Compound, Case, Theory, "Activation entropy at 298 K and 1 bar (from separated reactants, singlet path) [J/(mol K)]", "Zero-point contribution to the activation enthalpy (from separated reactants, singlet path) [kJ/mol]"
gas-phase protolysis Rh(EtCp)(chd) + N2H4 → Rh(NH2NH)(chd) + EtCpH, "EtCpH: 1-ethylcyclopentadiene, chd: 1,3-cyclohexadiene", ωB97X-D3(BJ), -161.2, -9.9